Calculated properties

1. RbPO₂F₂ in No. 62: HSE calculated smallest direct gap 7.35 eV, bandgap calculated with spin–orbit coupling (SOC) 7.31 eV
2. Bi₂Ba₅O₂ in No. 123: HSEsol calculated smallest direct gap 0.61 eV, crystal density 6.33 g cm⁻³, energy relative to the most stable decomposition products 38 meV per atom
3. K2Zn6O7 in Pnnm: r²SCAN calculated smallest direct gap 1.37 eV
4. Ga2SiTe in I-42d: HSE06+D3 calculated smallest direct gap 1.52 eV, bandgap calculated with spin–orbit coupling (SOC) 1.22 eV, crystal density 4.92 g cm⁻³, energy relative to the most stable decomposition products 37 meV per atom
5. MoKCs₂Cl₆ in No. 225: HSE calculated smallest direct gap 3.75 eV, crystal density 3.14 g cm⁻³, energy relative to the most stable decomposition products -11 meV per atom
6. BaGd2S4 in Pnma: HSE calculated smallest direct gap 2.67 eV, bandgap calculated with spin–orbit coupling (SOC) 2.65 eV
7. Cd₂SiO₄ in No. 62: HSE calculated smallest direct gap 3.35 eV, crystal density 5.73 g cm⁻³, energy relative to the most stable decomposition products -18 meV per atom
8. Mg2VO3 in C2/m: r2SCAN+U calculated smallest direct gap 2.70 eV
9. AlSmSrO₄ in No. 107: HSE (remark: 4f levels left out) calculated smallest direct gap 5.21 eV, bandgap calculated with spin–orbit coupling (SOC) 4.93 eV
10. spinel MgY₂Se₄: HSE calculated smallest direct gap 2.18 eV
11. MgCu₂SiSe₂S₂ in No. 5: HSE calculated smallest direct gap 2.53 eV
12. Al₆C₃N₂ in No. 166: r²SCAN calculated smallest direct gap 2.72 eV